{"compound": "β-Si3N4", "space_group": "P63/m", "system": "P on Si's site next to interstitial O, net spin 1 μB at charge -2 and 0 μB at charge -3, in a metastable form at charge -2", "method": "HISS", "remark": "it has rearranged away from the named sites; one charge is never the lowest (negative U); such values missed their lab check", "emission width at 0 K (electron capture at charge -2) [eV]": 0.76, "emission width at 0 K (hole capture at charge -3) [eV]": 0.63}
{"compound": "transition state of the gas-phase abstraction Co(EtCp)2 + H → Co(cyclo[C(CH2CH2)CHCHCHCH])(EtCp) + H2", "system": "along the triplet reaction coordinate", "method": "ωB97X-D3(BJ)", "C-H distance (breaking bond) [Å]": 1.40, "C-H Mayer bond order (breaking bond)": 0.44, "H-H distance (forming bond) [Å]": 0.92, "H-H Mayer bond order (forming bond)": 0.56}
{"compound": "rutile O2Ti", "space_group": "P4_2/mnm", "system": "nearest-neighbor Mg_Ti–Va_O pair, charge 0, atom: O with 2 Ti at 1.85 to 1.87 Å and 1 Mg at 1.94 Å, 1.9 Å from the defect", "method": "DFT (r2SCAN)", "Bader charge of O (ground state) [e]": -1.19, "change in the Bader charge of O (from the perfect crystal) [e]": -0.02}
{"compound": "Ru replacing Al at the coincidence heterointerface of Al3Sc(111) and the N-terminated (111) face of TiN", "system": "solute at the most open of the Al sites, 0.87 nm² of interface per solute, matching 1:4 surface unit cells, rotated 0°, TiN at -3.4% and -3.4% strain", "method": "DFT (r2SCAN)", "remark": "not checked against measurements; an idealized interface, with no sites tried inside the TiN", "segregation energy from a substitutional site in bulk Al3Sc (negative if bound) [eV]": -0.13}
{"compound": "mono-H-terminated diamond(100)-(2×1) with one H per dimer atom", "system": "etch step (*C)2(*CH)CH + HF(g) → (*C)2CHF + *CH2 (HF breaking the C-C dimer bond), 1.01 nm² surface cell", "method": "HSE06-D3(BJ)//r2SCAN+rVV10", "remark": "its k-points omit Γ, so the gap may be too wide", "computed gap of the thin slab with its surface states (before the step) [eV]": 4.61, "highest occupied level of the slab (before the step, relative to vacuum) [eV]": -5.11, "lowest unoccupied level of the slab (before the step, relative to vacuum) [eV]": -0.50, "computed gap of the thin slab with its surface states (at the transition state) [eV]": 3.08, "computed gap of the thin slab with its surface states (with the products adsorbed) [eV]": 4.68}
{"compound": "monoclinic HfO2", "system": "nearest-neighbor Sn_Hf–Y_Hf pair, most stable geometry for each charge state", "method": "HSEsol", "remark": "not checked against measurements", "relaxation volume (charge -1, Fermi level at the valence band top) [Å³]": 8.8, "relaxation volume (charge -1, Fermi level at the conduction band bottom) [Å³]": 7.0, "slope of the formation energy with tensile biaxial strain in the (001) plane (charge -1, Fermi level at the valence band top) [meV/%]": -116, "slope of the formation energy with tensile strain under uniaxial stress along [100] (charge -1, Fermi level at the valence band top) [meV/%]": -90}
{"compound": "gaseous B(CH3)2(OC(CH3)(O))", "method": "ωB97X-D3(BJ)", "dipole moment [D]": 2.02}
{"compound": "the (-201) surface of β (C2/m) Ga2O3", "system": "with water at a chemical potential of -1.5 eV from a free molecule's energy at 0 K, lowest termination found", "method": "r2SCAN+rVV10", "remark": "not checked against measurements", "water coverage [H2O per nm²]": 4.5}
{"compound": "gaseous ScCl3(OMe2)", "system": "name: trichloro(dimethyl ether)scandium", "method": "CCSD(T)//ωB97X-D3(BJ)", "remark": "not checked against measurements", "vertical ionization energy [eV]": 11.00, "adiabatic ionization energy [eV]": 10.09, "adiabatic electron affinity [eV]": 0.39, "anion vertical detachment energy [eV]": 1.21}
{"compound": "indium zinc oxide (amorphous, 1 In per 1 Zn)", "system": "In atom (with a share of the trapped electrons; neighbours O at 2.08, 2.18 and 2.22 Å; nearest metal Zn at 2.97 Å; 5.04 Å from the defect) at an O vacancy holding one H (charge -1; as H on metal; the missing O was bonded to 1 In and 2 Zn; nearest metals Zn at 1.7 Å, Zn at 1.9 Å, In at 2.1 Å, Zn at 3.3 Å and Zn at 3.5 Å)", "method": "LAK on r2SCAN geometries", "remark": "such values missed their lab check, which had only other elements; a learned potential made the glass; it may ionize in a larger cell; metals trap two of the electrons, and in HSE06 such forms are almost never as stable as charge +1; the sign means little, as η is near 1", "quadrupole coupling C_Q of ¹¹⁵In [MHz]": 273, "field-gradient asymmetry η": 0.97}
{"compound": "initially bare Mo(211), after adsorbing 12.4 Br per nm²", "system": "removal of one surface atom as MoBr3(g), 0.97 nm² cell", "method": "RPBE//r2SCAN+rVV10", "remark": "not checked against measurements; a rebuilt layer, which a real surface needn't reach; an upper bound; r2SCAN+rVV10's magnetism here may be an artefact", "removal energy (at the easiest site found, with any ligands taken from the surface) [eV]": -0.10}
{"compound": "tetragonal O2Zr", "space_group": "P4_2/nmc", "system": "Co_Zr, μi = μi(pure element) for every species", "method": "r2SCAN with HSE06 band edges", "remark": "not checked against measurements", "formation energy with Fermi level in mid gap [eV]": 8.10, "most stable charge with Fermi level in mid gap [e]": -2}